Calculated properties

DFT (r2SCAN) predicts that Al on Hf's site next to S on O's site in monoclinic HfO2 (P21/c) (remark: a level of Al_Hf–S_O may be missing) has a charge-state transition level (+3/−1) referenced to the VBM of 1.59 eV.
DFT (r2SCAN) gives a V_Ag× center in lanthanum silver titanium oxide (LaAgTiO4) (P4/nmm, No. 129) (Ag-rich conditions) a defect formation energy without geometry optimisation of 1.38 eV.
r²SCAN with HSE06 band edges gives Zn vacancy in Mg2ZnP2 (P3m1) (remark: further charges may be stable) a ZPL of the conduction-band-to-defect transition (initial charge state +4) of 1.43 eV, an E_rel (e⁻ capture at q = +4) of 0.35 eV, a mean energy of the phonons coupled to electron capture by a center of charge +4 of 28 meV, a Huang–Rhys factor S (lower bound, electron capture, q = +4) of 12.4, a classical barrier height E_b for radiationless electron capture at defect charge +4 of 0.83 eV and a vertical emission energy for radiative electron capture by the +4 state of 1.08 eV.
hybrid DFT (HSE06) gives a V_Mg center in anti-bixbyite magnesium nitride (remark: further charges may be stable) a charge-state transition level (+4/+3) referenced to the VBM of 0.20 eV, a charge-state transition level (+4/+3) under the CBM of 2.55 eV, a charge-state transition level (+3/0) referenced to the VBM of 0.66 eV, a charge-state transition level (+3/0) under the CBM of 2.09 eV, a charge-state transition level (0/−1) referenced to the VBM of 1.05 eV and a charge-state transition level (0/−1) under the CBM of 1.71 eV.
r²SCAN+rVV10 gives AuSeO3 (P-1) an energy cost of exfoliation per unit area (ΔE_exf) of 25.7 meV/Å², an E_exfoliation of 83 meV atom⁻¹ and an exfoliation energy E_exf with the layer frozen at its bulk geometry of 31.4 meV/Å².
r²SCAN with HSE06 band edges gives a N_i center in hafnium silicate (HfSiO4) (I4_1/amd, No. 141) a charge-state transition level (−1/−3) referenced to the VBM of 4.75 eV and a charge-state transition level (−1/−3) under the CBM of 2.50 eV.
DFT (r2SCAN) gives a small electron polaron in CuPdSbS3 (P2_12_12_1, No. 19) (remark: no self-trapped carrier was found) a polaron self-trapping energy of 0.00 eV.
r²SCAN+rVV10 gives the (0001) surface of 1T-ZrTe2 (P-3m1) (ending in Te over Zr) a workfunction of 5.05 eV.